First-principles data

* monoclinic NiRhHg3Mg [C2/m]: mBEEF density of states within about 0.2 eV of the Fermi level 0.424 states/eV per atom
* MgRhCuIn [Pmmm]: r2SCAN density of states within about 0.2 eV of the Fermi level 0.447 states/eV per atom, mean Fermi velocity 6.112 10⁵ m/s, Drude plasma energy (mean over directions) 6.062 eV, resistivity times mean free path, ρλ (mean over directions) 10.26 10⁻¹⁶ Ω m²
* K2TiRuO6 [Fm-3m]: HSE06 density of states within about 0.2 eV of the Fermi level 0.372 states/eV per atom, shear modulus (Hill average) 115.9 GPa, Young's modulus (Hill average) 288.7 GPa, elastic constant C11 368.5 GPa, elastic constant C12 99.43 GPa, elastic constant C44 104.9 GPa
* tetragonal Co2IrTi3 [P4/mmm]: PBEsol+SOC density of states within about 0.2 eV of the Fermi level 1.123 states/eV per atom, largest spin moment on one atom 0.650 μB, largest orbital moment on one atom, in size 0.027 μB